| Formula | Space group | Theory | Remark | Formation energy from the elements [eV/atom] |
|---|---|---|---|---|
| InGa2Y3N6 | Amm2 | PET-OMat-S (machine-learned potential) | - | -0.8 |
| CoPt2Cu | R3m | HSE | doubtful: it includes the strain energy of another functional's geometry | -0.1 |